DFT results

We ran PBEsol on HSE06 geometries on the complex formed by a substitutional manganese impurity at the gallium site and a gallium monovacancy in GaN (gallium nitride) (charge 0, spin 5/2, about Cs symmetry, nucleus: Ga with 4 N at 1.93 to 1.95 Å, 3.21 Å from the atom with the most spin, mean of 2 alike) (remark: may be spin-contaminated; not a gapped ground state in this method) and found that its C_Q(⁶⁹Ga) is 2.84 MHz and its net unpaired spin inside the atomic Voronoi polyhedron is 0.016 electrons.